Computed values

Task: estimate the PBEsol result for Ti₄AlC₃ (space group P6₃/mmc).
Answer: bulk modulus B 184 GPa

Task: estimate the PBEsol result for La₁₁Au₁₂Bi₁₆As (space group P1).
Answer: bulk modulus B 69 GPa

Q: What does r2SCAN give for rhenium monosilicide (space group P2₁3)?
A: The bulk modulus B is 266 GPa.

Q: What does r2SCAN give for In₄SnS₄ (space group Pa3̄)?
A: The bulk modulus B is 29 GPa.

Task: estimate the r2SCAN result for AgRh₂S₄ (space group Fd3̄m).
Answer: bulk modulus B 108 GPa

Task: estimate the r2SCAN+rVV10 result for FeZr3I3 (space group P21/m).
Answer: bulk modulus B 25 GPa

Q: What does r2SCAN give for TlNi2Se2 (space group I4/mmm)?
A: The bulk modulus B is 48 GPa.

Task: estimate the r2SCAN result for HfPd₅Si (space group P4/mmm).
Answer: bulk modulus B 189 GPa

Task: estimate the r2SCAN result for MgTi₄N₂ (space group Cmcm).
Answer: bulk modulus B 154 GPa

Q: What does r2SCAN give for Ti3Si4 (space group Cmcm)?
A: The bulk modulus B is 142 GPa.

Q: What does r2SCAN give for Hf15PdC8N8 (space group P1)?
A: The bulk modulus B is 247 GPa.

Task: estimate the PBEsol result for LaGa₂ (space group P6/mmm).
Answer: bulk modulus B 75 GPa

Task: estimate the r2SCAN result for Co₃NiSi₈ (space group Pm3̄m).
Answer: bulk modulus B 195 GPa

Task: estimate the r2SCAN result for CuAlP₂S₆ (space group R3).
Answer: bulk modulus B 28 GPa

Q: What does r2SCAN give for Pd₅Te (space group C2/m)?
A: The bulk modulus B is 146 GPa.

Task: estimate the r2SCAN result for BaSrO₂ (space group R3̄m).
Answer: bulk modulus B 83 GPa